First-principles data

Within DFT (r2SCAN), pabstite (BaSnSi3O9) is found to have an in-plane (ab) hole effective mass of 6.8 m0 and an effective mass of holes in the c direction of 1.7 m0.
Within r2SCAN+rVV10, LiTlCdTe2 (space group C2/m) is found to have an effective hole mass along a direction 19° from the a axis of 0.67 m0, a hole mass 19° off the ab-plane normal of 0.92 m0 and a b-axis hole effective mass of 1.8 m0.
Cu2HfTe2Se (space group C2/m) was studied in DFT (r2SCAN), where its b-axis hole effective mass equals 0.23 m0, its hole band mass in a direction inclined at 30° to [001] equals 1.8 m0 and its hole effective mass at 16° from [101] equals 2.2 m0.
Within DFT (r2SCAN), Ag6V2O5(AsO4)2 (space group C2/c) is found to have a m*h,a of 8.7 m0, a b-axis hole effective mass of 14 m0 and an effective hole mass along the ab-plane normal of 36 m0.
Within DFT (r2SCAN), Ba2SrCaO4 (space group P2/m) is found to have a b-axis hole effective mass of 1.7 m0, a hole effective mass at 14° from [101] of 1.7 m0 and a hole effective mass at 15° from [10−1] of 2.3 m0.
ZnMn(CO3)2 (space group R-3) was studied in r2SCAN+U, where its in-plane (ab) hole effective mass equals 4.6 m0 and its effective mass of holes in the c direction equals 21 m0.
Within r2SCAN+rVV10, C10H10Cl2Cr2N2O6 (space group P21/c) is found to have an effective hole mass along a direction 5° from the a axis of 7.2 m0 and a hole mass 5° off the ab-plane normal of 13 m0.
CaSbF5 (space group Cc) was studied in DFT (r2SCAN), where its effective mass of holes in the c direction equals 2.0 m0.